First-principles data

Task: estimate the rev-vdW-DF2 result for CH2CHCHC/Mo(110).
Answer: net Bader charge on the adsorbate -1.54 e, work function change on adsorption (one adsorbate per 1.12 nm²) -0.43 eV and highest harmonic wavenumber of the adsorbate 3033 cm-1

Task: estimate the rev-vdW-DF2 result for CH3 adsorbed on Al/Ni-terminated NiAl(110) precovered with 7.5 Cl per nm² (0.94 nm² cell).
Answer: net Bader charge on the adsorbate -0.37 e, work function change on adsorption -0.11 eV and highest harmonic wavenumber of the adsorbate 3010 cm-1

Q: What does rev-vdW-DF2 give for CH3CH2C adsorbed on Ru(10-11)?
A: The net Bader charge on the adsorbate is -0.52 e, the work function change on adsorption (one adsorbate per 0.93 nm²) is -0.44 eV and the highest harmonic wavenumber of the adsorbate is 3010 cm-1.

Task: estimate the r2SCAN+rVV10 result for BI3 adsorbate on the (101) surface of α-cristobalite SiO2 with a single silanol coverage of 4.9 per nm² (adsorbed as the whole molecule, 0.61 per square nanometre).
Answer: net Bader charge on the adsorbate 0.10 e and vacuum level shift on adsorption 0.35 eV

Task: estimate the rev-vdW-DF2 result for atomic N adsorbed on Ir(111) precovered with 7.8 CH per nm² (1.03 nm² cell).
Answer: net Bader charge on the adsorbate -0.71 e, work function change on adsorption 0.08 eV and highest harmonic wavenumber of the adsorbate 595 cm-1

Q: What does rev-vdW-DF2 give for CCCCC/CoSi2(111) (Si-terminated) (remark: the surface itself rearranges)?
A: The net Bader charge on the adsorbate is -4.25 e, the work function change on adsorption (one adsorbate per 1.12 nm²) is -0.18 eV and the highest harmonic wavenumber of the adsorbate is 1315 cm-1.

Q: What does rev-vdW-DF2 give for TiCp2 adsorbed on Si-terminated C54-TiSi2(111)?
A: The net Bader charge on the adsorbate is 0.48 e, the work function change on adsorption (one adsorbate per 1.82 nm²) is -0.77 eV and the highest harmonic wavenumber of the adsorbate is 3152 cm-1.

Q: What does r2SCAN+rVV10 give for atomic H adsorbed on fluorinated α-Al2O3(1-102), with 8.2 terminal F and 8.2 bridging F per nm² (coverage of 0.82 nm⁻²) (remark: the surface is metastable, as it has a lower form)?
A: The net Bader charge on the adsorbate is 0.02 e, the vacuum level shift on adsorption is -0.03 eV and the magnitude of the adsorbate's Hirshfeld spin moment is 0.90 μB.